Calculated properties

orthorhombic Al$_{6}$AsSb$_{5}$ [Pmm2]
functional: PET-OMat-S (machine-learned potential)
elastic Debye temperature θ$_{D}$: 291.0 K